Calculated properties

## Bi<sub>6</sub>As<sub>10</sub>O<sub>23</sub> (space group P1, No. 1)
DFT-r2SCAN results
bulk modulus B: 23 GPa

## IrCu (space group C2/m, No. 12), (001) facet
the study of adsorption in HSE06+D4 (starting from r2SCAN's structures) results
H adsorption energy (HSE06+D4): -0.38 eV
E<sub>ads</sub> of CO (HSE06+D4): -0.94 eV
hydrogen adsorption energy minus CO adsorption energy from HSE06 with the D4 dispersion correction: 0.56 eV

## Lu5Se6S2 (space group P4332), (100) surface
r2SCAN+rVV10 results
ionisation energy: 5.66 eV

## Nb<sub>2</sub>CBi (space group P-3m1, No. 164)
DFT-r2SCAN results
density: 9.27 g/cm^3
energy relative to the most stable decomposition products: 60 meV/atom
crystal binding energy relative to isolated atoms: 6.07 eV atom⁻¹
total density of states (TDOS) at E<sub>F</sub>: 0.44 per eV per atom

## CeZnAsN (space group P4/nmm, No. 129)
r2SCAN+rVV10 results
bulk modulus B: 82 GPa

## AgCuGeS3 (space group Cc)
r2SCAN+rVV10 results
formation energy: -0.34 eV atom⁻¹

## dilithium metasilicate (space group Cmc2<sub>1</sub>, No. 36)
DFT-r2SCAN results
shear modulus: 55 GPa
Young's modulus: 135 GPa

## Cs<sub>2</sub>PbTiO<sub>4</sub> (space group R-3m, No. 166)
DFT-r2SCAN results
r2SCAN high-frequency relative permittivity: 3.31

## Mg<sub>2</sub>Al<sub>2</sub>Ge<sub>2</sub>O<sub>9</sub> (space group P-3c1, No. 165)
DFT-r2SCAN results
density: 4.65 g/cm^3
energy relative to the most stable decomposition products: 60 meV/atom
crystal binding energy relative to isolated atoms: 5.54 eV atom⁻¹

## BaScHf<sub>3</sub>Ta<sub>2</sub>Sb<sub>3</sub>S<sub>18</sub> (space group P321, No. 150)
DFT-r2SCAN results
V/N: 29.7 Å^3/atom

## Ba<sub>20</sub>OTe<sub>19</sub> (space group Cc, No. 9)
r2SCAN+rVV10 results
V/N: 42.8 Å^3/atom

## Rb<sub>6</sub>Fe<sub>6</sub>SnSi<sub>17</sub>O<sub>48</sub> (space group P1, No. 1)
r2SCAN+U results
FM stabilisation energy against the most favourable competing order: -7 meV per magnetic atom